- CoPb2TeO6 (space group #14), start: r²SCAN: spin-polarised G₀W₀@r²SCAN r²SCAN-based G₀W₀ offset of the lowest unoccupied d level above the conduction band edge 0.00 eV
- cubic NiO, start: r²SCAN: spin-polarised G₀W₀@r²SCAN r²SCAN-based G₀W₀ offset of the lowest unoccupied d level above the conduction band edge 0.24 eV